Simulation summary

## the reactant complex of the gas-phase abstraction Al(C2H5)3 + CH3 → Al(C2H4)(C2H5)2 + CH4, doublet
ωB97X-D3(BJ) results
S_rel (298 K, 1 bar, separated reactants as zero): -121.4 J/(mol K)
length of the additional Al-C bond between the two reactants: 1.97 Å
MBO(Al–C) for the additional bond between reactants 1 and 2: 1.09
Hirshfeld group charge Q of the atoms originating from the first reactant: 0.22 e
spin density summed over the first reactant's atoms: 0.98

## reactant complex of the gas-phase reaction Mo(MeCp)(CO)2(NO) + Si(NH2)4 → Mo(NH2)(CO)2(NO) + Si(NH2)3(cyclo[C(CH3)CHCHCHCH]), singlet; second reactant: a molecular model of an amino group; surface modeled: silicon nitride
ωB97X-D3(BJ) results
S_rel (298 K, 1 bar, separated reactants as zero): -162.1 J/(mol K)
Hirshfeld group charge Q of the atoms originating from the first reactant: 0.00 e

## the reactant complex of the gas-phase abstraction TiI4 + SiCl3 → TiI3 + SiCl3I, doublet
ωB97X-D3(BJ) results
S_rel (298 K, 1 bar, separated reactants as zero): -175.3 J/(mol K)
length of the additional Ti-Si bond between the two reactants: 2.78 Å
MBO(Ti–Si) for the additional bond between reactants 1 and 2: 0.41
length of the additional I-Si bond between the two reactants: 3.22 Å
MBO(I–Si) for the additional bond between reactants 1 and 2: 0.14
Hirshfeld group charge Q of the atoms originating from the first reactant: 0.09 e

## prereaction complex for the addition WO2Cl2(g) + N2H4(g) → WO(NH2NH)(OH)Cl2(g), singlet
ωB97X-D3(BJ) results
S_rel (298 K, 1 bar, separated reactants as zero): -168.0 J/(mol K)
Hirshfeld group charge Q of the atoms originating from the first reactant: -0.32 e

## the product complex of the gas-phase silylation Rh(acac)3 + SiH4 → Rh(SiH3)(acac)2 + Hacac, singlet; Hacac: acetylacetone (enol), acac: acetylacetonate
ωB97X-D3(BJ) results
S_rel (298 K, 1 bar, separated reactants as zero): -115.5 J/(mol K)
length of the additional O-H bond between the two reactants: 1.61 Å
MBO(O–H) for the additional bond between reactants 1 and 2: 0.16
Hirshfeld group charge Q of the atoms originating from the first reactant: -0.08 e

## product complex of the gas-phase abstraction Mo(PhEt)2 + OH → Mo(cyclo[C(CHCH3)CHCHCHCHCH])(PhEt) + H2O, doublet; PhEt: ethylbenzene
ωB97X-D3(BJ) results
S_rel (298 K, 1 bar, separated reactants as zero): -106.4 J/(mol K)
Hirshfeld group charge Q of the atoms originating from the first reactant: 0.15 e
spin density summed over the first reactant's atoms: 1.00

## reactant complex of the gas-phase abstraction Rh(cod)Cp + OH → Rh(cyclo[CH2CH2CHCHCH2CHCHCH])Cp + H2O, doublet; cod: 1,5-cyclooctadiene
ωB97X-D3(BJ) results
S_rel (298 K, 1 bar, separated reactants as zero): -139.4 J/(mol K)
length of the additional Rh-O bond between the two reactants: 2.25 Å
MBO(Rh–O) for the additional bond between reactants 1 and 2: 0.66
Hirshfeld group charge Q of the atoms originating from the first reactant: 0.37 e
spin density summed over the first reactant's atoms: 0.73

## intermediate of the gas-phase silylation Rh(acac)(cod) + Si2H6 → Rh(SiH3)(cod) + SiH3OC(CH3)(CHC(CH3)(O)), singlet, whose only reacting bonds are the old Rh-O and the new Rh-Si; acac: acetylacetonate, cod: 1,5-cyclooctadiene
ωB97X-D3(BJ) results
S_rel (298 K, 1 bar, separated reactants as zero): -169.9 J/(mol K)
length of the additional Rh-Si bond between the two reactants: 2.33 Å
MBO(Rh–Si) for the additional bond between reactants 1 and 2: 0.90
Hirshfeld group charge Q of the atoms originating from the first reactant: 0.24 e

## gas-phase adduct of TiF4 with SiH3N(CH3)2 preceding ligand exchange to Ti(N(CH3)2)F3 and SiH3F, singlet
ωB97X-D3(BJ) results
S_rel (298 K, 1 bar, separated reactants as zero): -170.0 J/(mol K)
Hirshfeld group charge Q of the atoms originating from the first reactant: -0.23 e

## reactant complex of the gas-phase reaction Ru(dmpd)2 + Si(OH)4 → Ru(OSi(OH)3)(dmpd) + Hdmpd, singlet; second reactant: a molecular model of a silanol, in a model with no Si-H; surface modeled: silica; Hdmpd: 2,4-dimethyl-1,3-pentadiene, dmpd: 2,4-dimethylpentadienyl
ωB97X-D3(BJ) results
S_rel (298 K, 1 bar, separated reactants as zero): -166.3 J/(mol K)
Hirshfeld group charge Q of the atoms originating from the first reactant: 0.05 e

## intermediate of the gas-phase reaction MoOCl4 + Si(OSiH3)3 → MoCl4 + Si(O)(OSiH3)3, doublet, with both the old and the new bonds; second reactant: a molecular model of an E′ centre, which is a threefold Si with an unpaired electron; surface modeled: silica
ωB97X-D3(BJ) results
S_rel (298 K, 1 bar, separated reactants as zero): -206.2 J/(mol K)
Hirshfeld group charge Q of the atoms originating from the first reactant: -0.19 e
spin density summed over the first reactant's atoms: 1.00

## product-side complex on the gas-phase silylation pathway from MoO2I2 + Si2H6 to MoO2(SiH3)I + SiH3I, singlet
ωB97X-D3(BJ) results
S_rel (298 K, 1 bar, separated reactants as zero): -142.2 J/(mol K)
Hirshfeld group charge Q of the atoms originating from the first reactant: -0.11 e

## the product complex of the gas-phase ligand exchange ScBr3 + AlCl3 → ScBr2Cl + AlBrCl2, singlet
ωB97X-D3(BJ) results
S_rel (298 K, 1 bar, separated reactants as zero): -162.9 J/(mol K)
length of the additional Sc-Cl bond between the two reactants: 2.45 Å
MBO(Sc–Cl) for the additional bond between reactants 1 and 2: 0.61
Hirshfeld group charge Q of the atoms originating from the first reactant: -0.10 e

## pre-reactive complex of the abstraction HfCl4 + SiCl3 → HfCl3 + SiCl4 in the gas phase, doublet
ωB97X-D3(BJ) results
S_rel (298 K, 1 bar, separated reactants as zero): -161.7 J/(mol K)
length of the additional Hf-Si bond between the two reactants: 3.10 Å
MBO(Hf–Si) for the additional bond between reactants 1 and 2: 0.26
Hirshfeld group charge Q of the atoms originating from the first reactant: -0.06 e
spin density summed over the first reactant's atoms: 0.29

## intermediate of the gas-phase ligand exchange Ru(Me-amd)2(CO)2 + Si2H6 → RuH(Me-amd)(CO)2 + CH3NC(CH3)N(CH3)SiH2SiH3, singlet, with both the old and the new bonds; Me-amd: N,N'-dimethylacetamidinate
ωB97X-D3(BJ) results
S_rel (298 K, 1 bar, separated reactants as zero): -208.9 J/(mol K)
length of the additional Ru-Si bond between the two reactants: 2.71 Å
MBO(Ru–Si) for the additional bond between reactants 1 and 2: 0.36
Hirshfeld group charge Q of the atoms originating from the first reactant: 0.24 e

## WCl5···Si(OOH)(OSiH3)3 reactant complex leading to W(OOSi(OSiH3)3)Cl4 and HCl in the gas phase, doublet; second reactant: a molecular model of a hydroperoxide; surface modeled: silica
ωB97X-D3(BJ) results
S_rel (298 K, 1 bar, separated reactants as zero): -211.3 J/(mol K)
length of the additional W-O bond between the two reactants: 2.20 Å
MBO(W–O) for the additional bond between reactants 1 and 2: 0.34
Hirshfeld group charge Q of the atoms originating from the first reactant: -0.06 e
spin density summed over the first reactant's atoms: 0.97

## the reactant complex of the gas-phase reaction Si(CH3)2(N(CH3)2)2 + cyclo[NHSiH2NHSiH2] → Si(CH3)2(N(CH3)2)(cyclo[NSiH2NHSiH2]) + HN(CH3)2, singlet; second reactant: a molecular model of a silazane ring of two Si; surface modeled: silicon nitride
ωB97X-D3(BJ) results
remark: a structure keeps a stray imaginary mode
S_rel (298 K, 1 bar, separated reactants as zero): -185.1 J/(mol K)

## reactant complex of the gas-phase abstraction Mo(N(CH3)2)4 + OH → Mo(CH3NCH2)(N(CH3)2)3 + H2O, doublet
ωB97X-D3(BJ) results
S_rel (298 K, 1 bar, separated reactants as zero): -144.8 J/(mol K)
length of the additional Mo-O bond between the two reactants: 2.00 Å
MBO(Mo–O) for the additional bond between reactants 1 and 2: 1.02
Hirshfeld group charge Q of the atoms originating from the first reactant: 0.27 e
spin density summed over the first reactant's atoms: 0.93

## intermediate in the gas-phase exchange of ligands between WF6 and Al(CH3)2Cl to give WClF5 and Al(CH3)2F, singlet, with both the old and the new bonds
ωB97X-D3(BJ) results
S_rel (298 K, 1 bar, separated reactants as zero): -168.7 J/(mol K)
Hirshfeld group charge Q of the atoms originating from the first reactant: -0.04 e

## product complex of the gas-phase ligand exchange TiCl4 + Al(N(CH3)2)3 → Ti(N(CH3)2)Cl3 + Al(N(CH3)2)2Cl, singlet
ωB97X-D3(BJ) results
S_rel (298 K, 1 bar, separated reactants as zero): -177.4 J/(mol K)
length of the additional Ti-N bond between the two reactants: 2.07 Å
MBO(Ti–N) for the additional bond between reactants 1 and 2: 0.66
length of the additional Cl-Al bond between the two reactants: 2.20 Å
MBO(Cl–Al) for the additional bond between reactants 1 and 2: 0.78
Hirshfeld group charge Q of the atoms originating from the first reactant: -0.30 e

## an intermediate of the gas-phase ligand exchange NbCl5 + BH3 → NbHCl4 + BH2Cl, singlet, with both the old and the new bonds
ωB97X-D3(BJ) results
S_rel (298 K, 1 bar, separated reactants as zero): -142.4 J/(mol K)
length of the additional Nb-B bond between the two reactants: 2.71 Å
MBO(Nb–B) for the additional bond between reactants 1 and 2: 0.22
Hirshfeld group charge Q of the atoms originating from the first reactant: 0.21 e

## pre-reactive complex of the abstraction WF6 + CH3 → WF5 + CH3F in the gas phase, doublet
ωB97X-D3(BJ) results
S_rel (298 K, 1 bar, separated reactants as zero): -69.2 J/(mol K)
Hirshfeld group charge Q of the atoms originating from the first reactant: -0.01 e
spin density summed over the first reactant's atoms: 0.03

## the product complex of the gas-phase ligand exchange MoCl5 + Zn(C2H5)2 → Mo(C2H5)Cl4 + Zn(C2H5)Cl, doublet
ωB97X-D3(BJ) results
S_rel (298 K, 1 bar, separated reactants as zero): -198.3 J/(mol K)
length of the additional Mo-C bond between the two reactants: 2.45 Å
MBO(Mo–C) for the additional bond between reactants 1 and 2: 0.28
length of the additional Mo-H bond between the two reactants: 1.98 Å
MBO(Mo–H) for the additional bond between reactants 1 and 2: 0.25
Cl–Zn bond length for the shorter additional bond between the two reactants: 2.39 Å

## product complex of the gas-phase ligand exchange Rh(C2H4)2(acac) + Al(CH3)3 → Rh(C2H4)2(CH3) + Al(acac)(CH3)2, singlet; acac: acetylacetonate
ωB97X-D3(BJ) results
S_rel (298 K, 1 bar, separated reactants as zero): -189.6 J/(mol K)
length of the additional Rh-Al bond between the two reactants: 2.73 Å
MBO(Rh–Al) for the additional bond between reactants 1 and 2: 0.15
length of the additional Rh-C bond between the two reactants: 2.55 Å
MBO(Rh–C) for the additional bond between reactants 1 and 2: 0.21
Hirshfeld group charge Q of the atoms originating from the first reactant: 0.07 e